First-principles data

| Crystal | Space group | Theory | Remark | Mixing enthalpy with respect to P63/mmc TiS and P63/mmc VS [meV atom⁻¹] |
|---|---|---|---|---|
| trigonal TiVS₂ | #162 | vdW-DF2 | doubtful | -0.750 |
| trigonal TiV₅S₆ | #162 | PET-OMat-S (machine-learned potential) | doubtful: the cell and its end members may not have kept one structure | 7.051 |